Computed values

MnTeSe in F-43m | r2SCAN | nearest-neighbour bond length d(Mn–Se) 2.49 Å | nearest-neighbour bond length d(Mn–Te) 2.73 Å
Mn2TiSe4 in Cm | r2SCAN | K/G 1.85 | speed of sound (longitudinal) 4.09 km/s | transverse speed of sound 2.29 km/s | mean acoustic wave velocity 2.55 km/s | ΘD 275 K | minimum phonon thermal conductivity 0.63 W/m-K